First-principles data

r²SCAN run on Sc3InN2 (space group P63/mmc), S_{i} defect (remark: with one N atom pushed out of its site, with the framework broken) finished: interstitial sulfur binding energy = -0.24 eV
r2SCAN+rVV10 run on BiIn4Te3 (space group I4/mmm), interstitial S (remark: with the framework broken) finished: interstitial sulfur binding energy = -0.33 eV
r²SCAN run on SrLaGa4 (space group P6/mmm), interstitial S finished: interstitial sulfur binding energy = 1.17 eV, volume occupied by a single inserted S atom = 18.4 Å^3, total magnetic moment of the cell with one extra S atom relative to the pristine cell = 0.00 μB
r²SCAN run on SrBiO3 (space group P21/c), interstitial S finished: interstitial sulfur binding energy = 0.04 eV, volume occupied by a single inserted S atom = 61.5 Å^3
r²SCAN run on InGaN2 (space group Pmc21), S_{i} defect finished: interstitial sulfur binding energy = -2.99 eV, volume occupied by a single inserted S atom = 21.1 Å^3, total magnetic moment of the cell with one extra S atom relative to the pristine cell = 0.00 μB
r²SCAN run on Sc4C3 (space group I-43d), S_{i} defect finished: interstitial sulfur binding energy = -1.12 eV, volume occupied by a single inserted S atom = 27.7 Å^3, total magnetic moment of the cell with one extra S atom relative to the pristine cell = 0.00 μB
r2SCAN+rVV10 run on AgCu2SbTe4 (space group I-42m), S_{i} defect (remark: with the framework broken) finished: interstitial sulfur binding energy = -0.99 eV
r²SCAN run on FeCo7 (space group Fm-3m), interstitial S finished: interstitial sulfur binding energy = -2.61 eV, volume occupied by a single inserted S atom = 15.4 Å^3, total magnetic moment of the cell with one extra S atom relative to the pristine cell = -1.88 μB
r²SCAN run on La3PbSn6 (space group Cmmm), S_{i} defect (remark: with the framework broken) finished: interstitial sulfur binding energy = 0.57 eV
r²SCAN run on IrPt2 (space group P-3m1), S_{i} defect finished: interstitial sulfur binding energy = -2.12 eV, volume occupied by a single inserted S atom = 22.1 Å^3, total magnetic moment of the cell with one extra S atom relative to the pristine cell = 0.00 μB
r2SCAN+rVV10 run on Hg2CdTe3 (space group Cc), S_{i} defect finished: interstitial sulfur binding energy = -0.89 eV, volume occupied by a single inserted S atom = 16.3 Å^3, total magnetic moment of the cell with one extra S atom relative to the pristine cell = 0.00 μB
r²SCAN run on Co3Pt5 (space group Cmmm), interstitial S finished: interstitial sulfur binding energy = -2.03 eV, volume occupied by a single inserted S atom = 15.4 Å^3, total magnetic moment of the cell with one extra S atom relative to the pristine cell = -1.2 μB